First-principles data

* amorphous indium gallium zinc oxide with an atomic ratio of In:Ga:Zn = 3:1:2, hydroxyl's O at interstitial H (charge +1): r²SCAN with half a core hole (remark: such values missed their lab check; a learned potential made the glass; some sites aren't minima in HSE06; some sites include a lasting rearrangement of the glass) O K-edge NEXAFS centroid shift scatter (1σ, N = 29 sites) 0.24 eV, centroid shift of the O K-edge X-ray absorption, same atom with versus without the defect, mean over 3 sites bonded to 2 In 1.57 eV, O K-edge XAS center-of-mass shift vs. the same atom with no defect (avg. of the 9 sites with 2 O–In and 1 O–Zn bonds) 1.43 eV, centroid shift of the O K-edge X-ray absorption, same atom with versus without the defect, mean over 6 sites bonded to 3 In 1.45 eV
* amorphous In-Ga-Zn oxide (In:Ga:Zn = 1:3:6), hydroxyl's O at interstitial H (charge +1): r²SCAN with a full core hole (remark: such values missed their lab check; a learned potential made the glass; some sites aren't minima in HSE06; some sites include a lasting rearrangement of the glass) O K-edge NEXAFS centroid shift scatter (1σ, N = 31 sites) 0.22 eV, O K-edge XAS center-of-mass shift vs. the same atom with no defect (avg. of the 7 sites with 1 O–Ga and 1 O–Zn bonds) 0.93 eV, O K-edge XAS center-of-mass shift vs. the same atom with no defect (avg. of the 3 sites with 1 O–Ga and 2 O–Zn bonds) 0.71 eV, O K-edge XAS center-of-mass shift vs. the same atom with no defect (avg. of the 3 sites with 1 O–In and 1 O–Zn bonds) 0.92 eV, O K-edge XAS center-of-mass shift vs. the same atom with no defect (avg. of the 6 sites with 1 O–In and 2 O–Zn bonds) 1.00 eV, centroid shift of the O K-edge X-ray absorption, same atom with versus without the defect, mean over 8 sites bonded to 3 Zn 0.89 eV